DFT results

At the PBEsol level, BaSrAgBi (F-43m) (+3% biaxial strain in the (111) plane) (remark: without LO-TO splitting) shows an ω_max(Γ) of 102 cm⁻¹.

According to MACE-MPA-0 (machine-learned potential), rhombohedral ordered Mg₀.₂₅Cd₀.₂₅Zn₀.₅O (R3m) (remark: without LO-TO splitting) has an ω_max(Γ) of 551 cm⁻¹.

According to PBEsol, tetragonal Li₇O₂Cl₃ (I4/mmm) (P = 3 GPa) (remark: without LO-TO splitting) has an ω_max(Γ) of 646 cm⁻¹.

According to PET-MAD-S 1.6 (machine-learned potential), YZrPSe (R3m) (remark: without LO-TO splitting) has an ω_max(Γ) of 354 cm⁻¹.

According to LDA, orthorhombic TaAu (Pmmn) (remark: without LO-TO splitting) has an ω_max(Γ) of 175 cm⁻¹.

At the PET-OMAD-S (machine-learned potential) level, tetragonal SrAgSCl (P4/nmm) (remark: without LO-TO splitting) shows an ω_max(Γ) of 268 cm⁻¹.

At the PET-MAD-S 1.6 (machine-learned potential) level, monoclinic LuScAu₂O₆ (P2/m) (biaxially strained by +3% in the (100) plane) (remark: without LO-TO splitting) shows an ω_max(Γ) of 732 cm⁻¹.

According to PET-OMAD-S (machine-learned potential), TiRhAl2 (P-6m2) (on the lattice of TiAgAl2) (remark: without LO-TO splitting) has an ω_max(Γ) of 287 cm⁻¹.